Simulation summary

When an ordered monolayer of the phosphonic acid C8H19O3P (R-PO(OH)2 → RPO3H* + ½ H2, R = octyl) on bare Cu(100) surface (4.51 molecules per nm², 2 per cell) is calculated with r2SCAN+rVV10 on rev-vdW-DF2 geometries (remark: this kind of calculation missed its lab check; such changes were mostly too negative), the Φ_coated − Φ_uncoated is -0.87 eV.

When an ordered monolayer of the thiol C12H26S (R-SH → RS* + H*, R = dodecyl, H* on a surface anion) on bare (-111)-oriented monoclinic HfO2 surface (2.29 molecules per nm², 1 per cell) is calculated with optB88-vdW on rev-vdW-DF2 geometries (remark: this kind of calculation missed its lab check; such changes were mostly too negative), the ΔWF upon coating (vacuum-level offset, band bending not included) is -0.83 eV.

We ran optB88-vdW on rev-vdW-DF2 geometries on an ordered monolayer of the phosphonic acid C2H7O3P (R-PO(OH)2 → RPO3H* + H*, R = ethyl, H* on a surface anion) on Al2O3(0001) (α phase, clean surface) (3.41 molecules per nm², 2 per cell) (remark: this kind of calculation missed its lab check; such changes were mostly too negative; protons moved, so the layer isn't quite the equation's product; includes a rearrangement of the surface) and found that its ΔWF upon coating (vacuum-level offset, band bending not included) is -0.82 eV.

We ran rev-vdW-DF2 on an ordered monolayer of the alkyne C6H10 (R-C≡CH → RCC* + ½ H2, R = butyl) on bare Ru(0001) (5.29 molecules per nm², 1 per cell) (remark: this kind of calculation missed its lab check; such changes were mostly too negative) and found that its Φ_coated − Φ_uncoated is -1.54 eV.

We ran r2SCAN+rVV10 on rev-vdW-DF2 geometries on an ordered monolayer of the silanetriol C8H20O3Si (O-H* + R-Si(OH)3 → O-Si(OH)2R* + H2O, R = octyl) on α-cristobalite SiO2(101) surface with 4.9 single silanol groups per nm² (2.45 molecules per nm², 1 per cell) (remark: this kind of calculation missed its lab check; such changes were mostly too negative; the silanes aren't cross-linked) and found that its ΔWF upon coating (vacuum-level offset, band bending not included) is -0.01 eV.

When an ordered monolayer of the carboxylic acid C13H26O2 (R-COOH → RCOO* + H*, R = dodecyl, H* on a surface anion) on TiO2(101) (anatase, clean surface) (5.17 molecules per nm², 2 per cell) is calculated with rev-vdW-DF2 (remark: this kind of calculation missed its lab check; such changes were mostly too negative), the ΔWF upon coating (vacuum-level offset, band bending not included) is -1.05 eV.

We ran optB88-vdW on rev-vdW-DF2 geometries on an ordered monolayer of the phosphonic acid C6H7O3P (R-PO(OH)2 → RPO3H* + ½ H2, R = phenyl) on bare W(110) surface (4.72 molecules per nm², 2 per cell) (remark: this kind of calculation missed its lab check; such changes were mostly too negative; noisy by about 0.05 eV) and found that its Φ_coated − Φ_uncoated is -3.06 eV.

When an ordered monolayer of the carboxylic acid C3H6O2 (R-COOH → RCOO* + ½ H2, R = ethyl) on unfunctionalized TiN(100) (3.74 molecules per nm², 1 per cell) is calculated with rev-vdW-DF2 (remark: this kind of calculation missed its lab check; such changes were mostly too negative), the Φ_coated − Φ_uncoated is 0.07 eV.

When an ordered monolayer of the carboxylic acid C11H5F17O2 (R-COOH → RCOO* + ½ H2, R = 1H,1H,2H,2H-perfluorodecyl) on bare Mo(110) surface (2.38 molecules per nm², 1 per cell) is calculated with rev-vdW-DF2 (remark: this kind of calculation missed its lab check; such changes were mostly too negative; a carboxylate has bent over, and binds through its carbon too), the Φ_coated − Φ_uncoated is 0.53 eV.

We ran optB88-vdW on rev-vdW-DF2 geometries on an ordered monolayer of the carboxylic acid C12H24O2 (R-COOH → RCOO* + ½ H2, R = undecyl) on bare Co(0001) surface (4.76 molecules per nm², 1 per cell) (remark: this kind of calculation missed its lab check; such changes were mostly too negative; noisy by about 0.05 eV) and found that its Φ_coated − Φ_uncoated is -1.46 eV.

When an ordered monolayer of the carboxylic acid C5H10O2 (R-COOH → RCOO* + H*, R = butyl, H* on a surface anion) on unfunctionalized Cu2O(111) (3.23 molecules per nm², 1 per cell) is calculated with r2SCAN+rVV10 on rev-vdW-DF2 geometries (remark: this kind of calculation missed its lab check; such changes were mostly too negative; a non-stoichiometric surface may be more stable; includes a rearrangement of the surface), the ΔWF upon coating (vacuum-level offset, band bending not included) is -0.77 eV.

When an ordered monolayer of the thiol C18H38S (R-SH → RS* + H*, R = octadecyl, H* on a surface anion) on bare (-111)-oriented monoclinic ZrO2 surface (2.25 molecules per nm², 1 per cell) is calculated with BEEF-vdW on rev-vdW-DF2 geometries (remark: this kind of calculation missed its lab check; such changes were mostly too negative), the ΔWF upon coating (vacuum-level offset, band bending not included) is -0.64 eV.